DFT results

Compound & Space group & Method & Result & measured \\
\hline
Ca3Fe4Mo6O24 & P-1, #2 & r2SCAN+U shifted to the HSE06 gap & refractive index at long wavelengths 2.09; electronic permittivity 4.38; refractive index at 589 nm 2.20; birefringence at long wavelengths 0.087; birefringence at 589 nm 0.314; onset of direct absorption at 1 per μm 1.88 eV & - \\
FInNa2O2 & Pmmn, #59 & r2SCAN shifted to the HSE06 gap & refractive index at long wavelengths 1.72; electronic permittivity 2.96; refractive index at 589 nm 1.75; birefringence at long wavelengths 0.051; birefringence at 589 nm 0.056; Abbe number 29 & - \\
K2Pt(NO2)4Br2 & P21/c & r2SCAN shifted to the HSE06 gap & refractive index at long wavelengths 1.92; electronic permittivity 3.69; refractive index at 589 nm 2.02; birefringence at long wavelengths 0.171; birefringence at 589 nm 0.169; Abbe number 11 & K2Pt(NO2)4Br2 (phase not stated): refractive index = 1.811 (single crystal, least principal value, isomer with Br trans to NO2) \\
Na2Ca(SO4)2 & C2/c & r2SCAN shifted to the HSE06 gap & refractive index at long wavelengths 1.57; electronic permittivity 2.45; refractive index at 589 nm 1.58; birefringence at long wavelengths 0.022; birefringence at 589 nm 0.023; Abbe number 82 & refractive index = 1.535 (glauberite, single crystal, at 589 nm, optically anisotropic), size of the birefringence = 0.021 (glauberite, single crystal, at 589 nm) \\